{"formula": "low-temperature argyrodite Ag₈SnSe₆", "xc": "r2SCAN+rVV10", "remark": "it relaxed far from the starting structure", "cohesive energy (E_c) [eV atom⁻¹]": 3.19}
{"formula": "Nb₂SnC MAX phase", "xc": "DFT (r2SCAN)", "cohesive energy (E_c) [eV atom⁻¹]": 6.40}
{"formula": "D03 Fe₃Ga", "xc": "DFT (r2SCAN)", "cohesive energy (E_c) [eV atom⁻¹]": 4.27}
{"formula": "chiolite (Na₅Al₃F₁₄)", "xc": "DFT (r2SCAN)", "cohesive energy (E_c) [eV atom⁻¹]": 4.81}
{"formula": "half-Heusler YPtSb", "xc": "r2SCAN+rVV10", "cohesive energy (E_c) [eV atom⁻¹]": 5.76}
{"formula": "Bi2 Mo1 O6", "sg": "P2₁/c", "xc": "r2SCAN+rVV10", "cohesive energy (E_c) [eV atom⁻¹]": 4.91}
{"formula": "Lu1 Pd3", "sg": "Pm-3m", "case": "on the r2SCAN structure", "xc": "RPA", "cohesive energy (E_c) [eV atom⁻¹]": 4.61}
{"formula": "Fe4 La1 Sb12", "sg": "Im-3", "xc": "r2SCAN+rVV10", "cohesive energy (E_c) [eV atom⁻¹]": 3.54}
{"formula": "CdI2-type TiCl2", "sg": "P-3m1", "case": "on the r2SCAN+U+rVV10 structure", "xc": "RPA", "remark": "it relaxed far from the starting structure", "cohesive energy (E_c) [eV atom⁻¹]": 3.97}
{"formula": "scheelite-type PbWO₄", "sg": "I4₁/a", "xc": "DFT (r2SCAN)", "cohesive energy (E_c) [eV atom⁻¹]": 5.78}
{"formula": "cristobalite-type BPO₄", "xc": "r2SCAN+rVV10", "cohesive energy (E_c) [eV atom⁻¹]": 6.06}
{"formula": "Cs1 Lu7 Se11", "sg": "Cmce", "xc": "DFT (r2SCAN)", "cohesive energy (E_c) [eV atom⁻¹]": 5.17}
{"formula": "Eu2 Ge2 O1 S6 Zn1", "sg": "P-42₁m", "xc": "r2SCAN+rVV10", "cohesive energy (E_c) [eV atom⁻¹]": 4.43}
{"formula": "B2 PdIn", "xc": "DFT (r2SCAN)", "cohesive energy (E_c) [eV atom⁻¹]": 3.82}
{"formula": "Fe2P-type Pt₂Ge", "case": "on the r2SCAN structure", "xc": "RPA", "cohesive energy (E_c) [eV atom⁻¹]": 5.38}
{"formula": "O3 Pb1 Si1", "sg": "P2/c", "xc": "DFT (r2SCAN)", "cohesive energy (E_c) [eV atom⁻¹]": 5.55}